| compound | space group | case | theory | remark | result |
|---|---|---|---|---|---|
| lithium indium oxide LiInO2 | #141 | (110) facet, 6.1 Å film | rVV10 | - | ionization energy 5.65 eV |
| WSSe | Cm | sheet, 1 layer | r²SCAN+D3(BJ) | - | hole effective mass (harmonic mean over directions) 0.409 mₑ |
| PbGeSi6C6Sn2 | #6 | sheet, 1 layer | rVV10 | - | ΔHf 0.33 eV per atom |
| indium aluminum antimonide InAlSb2 | #160 | (11-20) facet, 6.8 Å film | PBE | - | γ_surf 0.45 J m-2 |
| calcium cadmium zinc antimonide CaCdZnSb2 | #156 | (11-20) facet, 9.1 Å film | PET-MAD-S 1.6 (machine-learned potential) | - | γ_surf 0.57 J m-2 |
| WTeSe | #6 | sheet, 1 layer | SevenNet-0 (machine-learned potential) | doubtful: it includes the strain energy of another functional's geometry | ΔHf -0.38 eV per atom |
| In8Al3GaP12 | P1 | - | PBEsol | - | ΔHf -0.30 eV per atom |
| InAl2B3N6 | #8 | - | PBE | doubtful | hole effective mass (harmonic mean over directions) 1.415 mₑ |